Calculated properties

Q: What does PET-OMAD-S (machine-learned potential) give for 4H-silver (P6$_{3}$/mmc) (-1% (0001) biaxial strain)?
A: The energy relative to the unstrained cell is 2.285 meV/atom and the mean in-plane stress, positive in tension is -2.281 GPa.

Q: What does PBEsol give for B3P2Sb (P3m1) (+1% biaxial strain in the (0001) plane)?
A: The energy relative to the unstrained cell is 2.925 meV/atom and the mean in-plane stress, positive in tension is 3.426 GPa.

Q: What does PET-OMAD-S (machine-learned potential) give for AlSc$_{6}$N$_{7}$ (Immm) (-1.6% (001) biaxial strain)?
A: The energy relative to the unstrained cell is 8.460 meV/atom and the mean in-plane stress, positive in tension is -8.135 GPa.

Q: What does r2SCAN give for Zn$_{3}$Hg$_{2}$S$_{2}$Te$_{3}$ (R3m) ((10$\bar{1}$0) plane strained biaxially by +1%, remaining dimensions unchanged)?
A: The energy relative to the unstrained cell is 2.021 meV/atom and the mean in-plane stress, positive in tension is 1.163 GPa.

Q: What does PBEsol give for InGa4P2As3 (R3m) (-1.2% biaxial strain in the (0001) plane)?
A: The energy relative to the unstrained cell is 3.315 meV/atom and the mean in-plane stress, positive in tension is -1.991 GPa.

Q: What does GAM give for β-silicon carbide (+1.5% (111) biaxial strain)?
A: The energy relative to the unstrained cell is 7.894 meV/atom and the mean in-plane stress, positive in tension is 8.344 GPa.

Q: What does LDA give for Ca$_{6}$S$_{5}$Se (C2/m) (uniaxial [100] strain of -2%)?
A: The energy relative to the unstrained cell is 2.760 meV/atom and the uniaxial stress, positive in tension is -1.975 GPa.

Task: estimate the r2SCAN+D3(BJ)-ATM result for SrRbCO$_{3}$F (P$\bar{6}$m2) (-1% (10$\bar{1}$0) biaxial strain).
Answer: energy relative to the unstrained cell 1.121 meV/atom and mean in-plane stress, positive in tension -1.118 GPa

Task: estimate the GFN1-xTB (tight binding) result for MnP-type nickel monosilicide (Pnma) (+2% (100) biaxial strain) (remark: doubtful: it relaxed to a cell whose proportions differ from the given one's by over 8%).
Answer: energy relative to the unstrained cell 3.380 meV/atom and mean in-plane stress, positive in tension 1.292 GPa

Task: estimate the r2SCAN+SOC result for Ga$_{2}$InAlN$_{2}$As$_{2}$ (Pm) (+4.5% (001) biaxial strain).
Answer: energy relative to the unstrained cell 43.95 meV/atom and mean in-plane stress, positive in tension 8.631 GPa

Q: What does vdW-DF3-opt2 give for MgCaBaTe$_{3}$ (Cmcm) ((100) plane strained biaxially by +3%, remaining dimensions unchanged)?
A: The energy relative to the unstrained cell is 10.37 meV/atom and the mean in-plane stress, positive in tension is 1.544 GPa.

Q: What does PBEsol give for InK$_{2}$CsCl$_{6}$ (R3) (+1% (0001) biaxial strain)?
A: The energy relative to the unstrained cell is 0.504 meV/atom and the mean in-plane stress, positive in tension is 0.239 GPa.

Task: estimate the MACE-MPA-0 (machine-learned potential) result for chalcopyrite cadmium tin phosphide (applied [110]–[001] shear of +1.5%).
Answer: energy relative to the unstrained cell 0.506 meV/atom and shear stress 0.412 GPa

Task: estimate the MACE-MPA-0 (machine-learned potential) result for AlNiCrTi (F$\bar{4}$3m) (uniaxial [001] strain of +2.4%).
Answer: energy relative to the unstrained cell 3.055 meV/atom and uniaxial stress, positive in tension 2.812 GPa

Task: estimate the MS-PBEl result for chalcopyrite CuGaS2 (I-42d) (-1.5% biaxial strain in the (001) plane).
Answer: energy relative to the unstrained cell 2.422 meV/atom and mean in-plane stress, positive in tension -1.124 GPa

Task: estimate the BEEF-vdW result for SnPb$_{2}$SSe$_{2}$ (P$\bar{3}$m1) (-2% (10$\bar{1}$0) biaxial strain).
Answer: energy relative to the unstrained cell 6.133 meV/atom and mean in-plane stress, positive in tension -1.683 GPa